Computed values

| compound | case | method | remark | shortest Cl(adsorbate)–Ru(surface) bond length [Å] | maximum Cl–Ru bond distance to the substrate [Å] | vertical position with respect to the top non-H surface atom prior to adsorption [Å] |
|---|---|---|---|---|---|---|
| O(2×2)/Ru(0001) surface with hcp-site O at 1/4 ML coverage | Cl atom (bonded to 3 Ru of the surface) of reacted MoCl5 (split into Cl4Mo (on Ru) and Cl (on Ru)), coverage 0.99 per nm² | r²SCAN+rVV10 | other products may be lower | 2.46 | 2.51 | 0.8 |